Formula  Symmetry  System  Method  Remark  Result
Cd2HgZnSe4  Amm2  In substituting for Cd, 1 in 8  rev-vdW-DF2  doubtful: it includes the strain energy of another functional's geometry  substitution energy E_sub 0.51 eV
Sc3Ni2In4  P-6  neutral Ni vacancy (9-fold site), 27-atom cell, from the pure elements  BEEF-vdW  doubtful: it includes the strain energy of another functional's geometry  E_f 1.65 eV
MgVF₆  R-3  S-on-F substitution, site fraction 1/24  hybrid DFT (HSE06)  -  total magnetic moment per cell 3 μB; largest atomic spin magnetic moment 0.837 μB
ScPdP  P31m  Au-on-Pd substitution, site fraction 1/9  DFT (LDA)  doubtful: it includes the strain energy of another functional's geometry  substitution energy E_sub 1.09 eV
ZrOsFeSn  P-43m  -  OFR2  doubtful: it includes the strain energy of another functional's geometry  ΔEf -0.24 eV/atom
Ba2Sr6Au  Fm-3m  (111) surface, 7.0 Å film  DFT-PBEsol  -  E_vac − EF 2.59 eV
Cr3C2  Cmcm  (110) surface, 10.7 Å film  DFT-PBEsol  -  surface formation energy 3.36 J/m2
SnPtO4  Cmmm  (100) surface, 16.3 Å film  BEEF-vdW  -  theoretical band gap 0.00 eV
LiBaAlF6  P312  (11-20) surface, 10.3 Å film  DFT-PBEsol  -  surface formation energy 0.56 J/m2
chalcopyrite ZnGeAs₂  -  Ag-on-Ge substitution, site fraction 1/8  DFT (r2SCAN)  -  unit-cell edge length a 5.675 Å; c-axis length 11.24 Å; doped-site bond distance d_avg, averaged over the 4 nearest neighbours 2.523 Å; ΔV_atom/V_atom 0.401 %
Zr₄ZnIn  C2/m  -  DFT (r2SCAN)  -  minimum interatomic distance 2.941 Å
NbTeBr₃  P2/c  neutral vacancy on the Nb sublattice, supercell size: 40 atoms  rVV10  -  total magnetic moment per cell 1 μB; largest atomic spin magnetic moment 0.309 μB
Mn₅BGe₃  P6₃/mcm  neutral H in an interstitial position, supercell size: 36 atoms  DFT (r2SCAN)  -  maximum host-atom displacement 0.158 Å
NbRhNi  Amm2  (100) surface, 9.6 Å film  hybrid DFT (HSE06)  -  theoretical band gap 0.00 eV
IrAl₆Si₂  P-62m  (10-10) slab, film 11.5 angstroms in thickness  DFT-PBEsol  doubtful  E_vac − EF 3.78 eV
ZrTi₂C₃  I4/mmm  (110) slab, film 8.9 angstroms in thickness  hybrid DFT (HSE06)  -  theoretical band gap 0.00 eV
Al₅As₂Sb₃  Cm  -  DFT-PBEsol  -  ΔEf -0.22 eV/atom
CaRuCoSi₂  I-4m2  Ni-on-Co substitution, site fraction 1/5  r2SCAN-L  doubtful: it includes the strain energy of another functional's geometry  substitution energy E_sub -0.31 eV
Ca₂Mg₃Ir  P6₃/mmc  Zr-on-Ca substitution, site fraction 1/12  SG4  -  mean density of states in a window of roughly ±0.4 eV centred on EF 0.615 states/eV per atom
BaZn2Sb2  P-3m1  (11-20) surface, 4.5 Å film  r2SCAN+D3(BJ)-ATM  -  theoretical band gap 1.30 eV
TaMo3S4Te4  Pm  -  vdW-DF2  -  mean density of states in a window of roughly ±0.4 eV centred on EF 0.316 states/eV per atom
TiNb5  C2/m  W substituting for Ti, 1 in 4  DFT (r2SCAN)  -  mean density of states in a window of roughly ±0.4 eV centred on EF 1.356 states/eV per atom
La3Cu2BiO8  P4mm  Co substituting for Cu (site 1 of 2), 1 in 4  SCAN+rVV10  doubtful  spin polarization ratio near the Fermi energy -10.63 %; total magnetic moment per cell 1.601 μB
CrTi₂Ge₂  P4/mbm  Ta-on-Ti substitution, site fraction 1/12  HSE12  -  mean density of states in a window of roughly ±0.4 eV centred on EF 0.271 states/eV per atom